Calculated properties

According to r²SCAN, As1 N1 Y2 (space group P4/mmm) (at 2.5 GPa) has a lowest optical phonon frequency at Γ (imaginary shown as negative) of -180.0 1/cm.
According to DFT-LDA, rubidium tellurate (space group I4̄2m) has a lowest optical phonon frequency at Γ (imaginary shown as negative) of 48.01 1/cm, a mean electronic dielectric constant ε_∞ of 2.190, a zero-frequency electronic refractive index (directional average) of 1.480 and a double refraction (n_e − n_o) of -0.010.
At the r²SCAN level, Al1 H1 Na1 Sb1 (space group P6₃mc) shows a lowest optical phonon frequency at Γ (imaginary shown as negative) of 42.75 1/cm.
At the SG4 level, CaCl2-type platinum dioxide (-3% uniaxial strain along [001]) shows a lowest optical phonon frequency at Γ (imaginary shown as negative) of 178.7 1/cm.
According to PET-MAD-S 1.6 (machine-learned potential), RhPdCuAl (space group F-43m) has a lowest optical phonon frequency at Γ (imaginary shown as negative) of 174.3 1/cm.
According to EAM (force field), Ti2MoCu (space group Fm-3m) has a lowest optical phonon frequency at Γ (imaginary shown as negative) of 193.3 1/cm.
According to PET-OMat-S+D3(BJ) (machine-learned potential), ScTaO4 (space group C2/c) (-2.4% biaxial strain in the (001) plane) has a lowest optical phonon frequency at Γ (imaginary shown as negative) of 117.0 1/cm.
According to GGA-PBEsol, Cd1 Cl6 Cs1 Tl1 (space group P312) (-1.5% biaxial strain in the (0001) plane) has a lowest optical phonon frequency at Γ (imaginary shown as negative) of 43.12 1/cm, a mean electronic dielectric constant ε_∞ of 2.991 and a zero-frequency electronic refractive index (directional average) of 1.730.
According to DFT-LDA, Bi1 Cu1 Zn1 (space group F4̄3m) has a lowest optical phonon frequency at Γ (imaginary shown as negative) of 96.68 1/cm.
At the HSE12 level, Al1 H5 K2 (space group P4/mmm) shows a lowest optical phonon frequency at Γ (imaginary shown as negative) of 101.4 1/cm.
According to HSE, As1 Na2 O4 Y1 (space group P2/m) has a lowest optical phonon frequency at Γ (imaginary shown as negative) of -336.2 1/cm.
At the PET-OMat-S (machine-learned potential) level, Hf3ZrGe4Sb4 (space group I4mm) (at 4 GPa) shows a lowest optical phonon frequency at Γ (imaginary shown as negative) of 80.30 1/cm.